First-principles data

| formula | symmetry | case | measured | method | remark | result |
|---|---|---|---|---|---|---|
| trigonal ordered InSe₀.₂₅S₀.₇₅ | P-3m1 | +2% (0001) biaxial strain | - | GLLB-SC | - | effective mass of electrons 0.15 m_e |
| tetragonal ordered Sc₀.₇₅In₀.₂₅N | P4/mmm | - | - | DFT (PBE) | - | lowest optical-branch frequency at the BZ center (negative for an imaginary mode) 118.0 cm-1 |
| cubic Li1 Mg2 Zn1 | Fm-3m | - | - | vdW-DF-C09 | - | mean atomic volume 17.7 Å^3/atom |
| ZrSSe | - | sheet | - | r2SCAN meta-GGA | - | ionization potential 6.30 eV |
| NiAs-type PtSb | P6₃/mmc | -2% (0001) biaxial strain | unstrained PtSb (NiAs type, P63/mmc): a = 4.13, c = 5.483 Å | r2SCAN meta-GGA | - | lattice parameter along the a axis 4.092 Å; c-axis length 5.654 Å; crystal density 12.83 g/cm³; nearest-neighbor distance averaged over all atoms 2.753 Å; d_min(Sb–first shell) 2.753 Å; maximum first-shell Sb–neighbour separation r_max 2.753 Å |
| Nb2WCrN4 | Fmm2 | - | - | DFT (PBEsol) | - | DOS within ~0.4 eV of E_F 0.336 states/eV per atom; DOS spin polarization near E_F 25.53 %; max. atomic spin moment m_s 1.342 μ_B |
| monoclinic Fe3 Se4 | C2/m | FM | - | DFT (PBEsol) | doubtful | lattice parameter along the a axis 11.79 Å |
| cubic As1 Ga1 Mo6 | Pm-3 | - | - | PET-OMAD-S (machine-learned potential) | - | G_Hill 124.0 GPa; modulus of elasticity (Hill average) 316.7 GPa; C11 455.3 GPa; C12 126.6 GPa; C44 102.6 GPa; Poisson's ratio (Voigt–Reuss–Hill average) 0.277 |
| trigonal ordered In₀.₅Ga₀.₅P₀.₅As₀.₅ | P3m1 | - | - | HSE06 hybrid DFT | - | calculated energy band gap 0.89 eV |
| trigonal Nb2 O9 Sn1 Sr3 | P-3m1 | - | - | SevenNet-l3i5 (machine-learned potential) | - | mean atomic volume 13.8 Å^3/atom |
| Al5AsSb4 | R3m | - | - | DFT (PBEsol) | - | directionally averaged hole effective mass (harmonic mean) 0.180 m_e |
| GeZr2O6 | C222 | - | - | r2SCAN meta-GGA | doubtful: it includes the strain energy of another functional's geometry | E_f -2.85 eV/atom |
| orthorhombic In1 N4 Sc2 Y1 | Cmme | - | - | DFT (PBEsol) | - | mean atomic volume 12.3 Å^3/atom |
| SnSiO4 | F-43m | - | - | SevenNet-0 (machine-learned potential) | - | E_f -2.04 eV/atom |
| monoclinic ordered Sn₀.₅Ge₀.₂₅Si₀.₂₅O₂ | C2 | - | - | DFT (PBE) | - | lattice parameter along the a axis 7.413 Å; lattice parameter b 7.382 Å; c-axis length 7.713 Å; crystal density 3.668 g/cm³; nearest-neighbor distance averaged over all atoms 1.748 Å; cell angle beta (conventional cell) 90.24 deg |
| Ge3Si3C | Cm | - | - | PET-MAD-S 1.6 (machine-learned potential) | - | mean atomic volume 18.0 Å^3/atom |
| InScO3 | R3 | - | - | DFT (PBE) | doubtful | directionally averaged hole effective mass (harmonic mean) 1.357 m_e |
| cubic Cu1 Ga1 Si1 | F-43m | - | - | DFT (PBE) | - | DOS within ~0.2 eV of E_F 0.270 states/eV per atom; average v_F 9.022 10⁵ m/s; G_Hill 13.59 GPa; modulus of elasticity (Hill average) 38.73 GPa; C11 98.85 GPa; C12 78.90 GPa |
| Mg1 O2 Sn1 | - | nanosheet, uniaxial Δa/a_0 = +3%, with a the shortest lattice vector | - | DFT (PBE) | doubtful | ionization potential 3.66 eV |
| cubic Al1 Ba2 O6 Ta1 | Fm-3m | initially R-3 | - | MACE-MPA-0 (machine-learned potential) | - | compression modulus 160 GPa |
| Br2 In1 N2 Nb1 | - | nanosheet | - | DFT (PBEsol) | - | E_f -0.69 eV/atom |
| monoclinic Nb1 O5 Sb1 | Cc | -2.4% (001) biaxial strain | - | HSE06@PBE | - | calculated direct gap E_g,dir 3.974 eV |
| cubic Pd1 Ti1 | Pm-3m | cell parameters taken from CoTi | - | DFT (PBE) | - | DOS within ~0.2 eV of E_F 1.345 states/eV per atom; average v_F 4.191 10⁵ m/s; C11 255.2 GPa; C12 358.6 GPa; C44 90.60 GPa |
| HfMoN2 | P-6m2 | - | - | rSCAN | - | DOS within ~0.2 eV of E_F 0.590 states/eV per atom; average v_F 2.685 10⁵ m/s |